r2SCAN meta-GGA predicts that Mg3 Ni2 Y4 [P2/m] has an interband part of Im ε(ω) at a photon energy of 0.5 eV of 83, an interband part of Im ε(ω) at a photon energy of 0.75 eV of 50, an interband part of Im ε(ω) at a photon energy of 1 eV of 28, an interband part of Im ε(ω) at a photon energy of 1.25 eV of 21, an interband part of Im ε(ω) at a photon energy of 1.5 eV of 18 and an interband part of Im ε(ω) at a photon energy of 2 eV of 15.